Calculated properties

FeTi2O5 [Cmcm], transition: Néel by r2SCAN fit to orders → Néel temperature in the mean-field approximation from a fit to the energies of magnetic configurations 150 K, Curie-Weiss temperature from energy mapping -107 K